Formula & Space group & Case & Method & Bulk modulus B [GPa] \\
\hline
C4Br4S3 & P-1 & on the lattice of C4Cl4S3 & r2SCAN+D3(BJ) & 22 \\
Ru₃FeDy₂Si₄ & C222 & - & MACE-MPA-0 (machine-learned potential) & 133 \\
SrCoPdO6 & P312 & - & PET-OMat-S (machine-learned potential) & 90 \\
Ga₂Ir₂ScSr & P3̄m1 & - & vdW-DF2 & 71 \\
Sc4As3P & Pm-3m & - & PET-OMat-S (machine-learned potential) & 85 \\
Pt3Ag7 & Amm2 & - & EAM (force field) & 132 \\
YCuF6 & R-3 & - & PBEsol & 19 \\
hafnium dodecaboride & Fm3̄m & - & BEEF-vdW & 238 \\
PbSnPd₆Zn₄ & C2/m & - & PET-OMat-S (machine-learned potential) & 110 \\
LiNi₂Mn & Fm3̄m & fixed MnPd₂Li cell & MACE-MPA-0 (machine-learned potential) & 37 \\
Ni₄PtFe₃ & C2/m & - & PBEsol & 220 \\
cadmium tin nitride & I4₁/amd & - & PET-OMat-S (machine-learned potential) & 131 \\
In₂Ag₆Cu₃ & C2/m & - & r2SCAN & 105 \\
Pt₂PdTa₃ & P4/mmm & - & MACE-MPA-0 (machine-learned potential) & 249 \\
Pb₇Ir₂Ca & I4/mmm & - & HSE06 & 66 \\
AuSnSb & P-43m & - & PET-OMAD-S (machine-learned potential) & 80 \\